Computed values

compound, symmetry, system, method, remark, result
Cs3TaO4, "Pmmn, #59", -, r²SCAN+rVV10, -, calculated density 5.48 g/cm^3; energy relative to competing phases 5 meV atom⁻¹; cohesive energy 5.23 eV per atom
LaBiO2S, "I4mm, #107", -, r²SCAN+rVV10, -, formation energy per atom -2.29 eV per atom
K3Y3AgMg3CdAlSe5S7, "P1, #1", -, r²SCAN+rVV10, -, net magnetic moment μ 0.00 μB per atom
YIr2O6, "P-31m, #162", -, "PET-OMat corrected by r²SCAN, by classical dynamics", an upper limit, log₁₀ of the oxygen self-diffusion coefficient (or its upper limit) from molecular dynamics with a DFT-corrected interatomic potential at 1200 K with 2% of O sites vacant -9.44 cm²/s; log O-ion conductivity (or upper bound) at 1200 K with 2% O vacancies -3.84 log₁₀ of S/cm
Hf3GeO8, "P-43m, #215", carriers: electrons, "HSE06 with spin-orbit coupling where it matters, over all directions", -, electron effective mass 1.60 m₀
GeSi17C18, Pm, "(010) surface, against: water", r²SCAN+rVV10, -, IE (semilocal DFT) 5.94 eV; electron affinity E_ea calculated with a semilocal XC functional 3.47 eV
TiP2O7, P21/c, -, r²SCAN+rVV10, -, net magnetic moment μ 0.00 μB per atom
BaNi2Al9, P6/mmm, -, r²SCAN, -, formation energy per atom -0.40 eV per atom
Al4Cr10O21, "R3, #146", -, HSE06, -, calculated E_g 4.75 eV
NiMoPS2, P3m1, -, r²SCAN, -, bulk modulus K 45 GPa
ordered Hf0.875Ti0.125O2, "P1, #1", -, HSE06, -, calculated E_g 4.75 eV
Cu2PtGa, P4/mmm, -, r²SCAN+rVV10, -, net magnetic moment μ 0.00 μB per atom
HgGa2O4, "Fd-3m, #227", -, HSE06, -, calculated smallest direct gap 2.18 eV; calculated E_g^SOC 2.10 eV
NiAs-type ScTe, -, -, r²SCAN+rVV10, -, mean atomic volume 25.3 Å³ per atom
Nb3Rh2B4, "Immm, #71", (170) face, r²SCAN, -, work function 4.49 eV
Ba4La2Cu5TiO14, "P4/mmm, #123", -, r²SCAN, -, mean atomic volume 14.1 Å³ per atom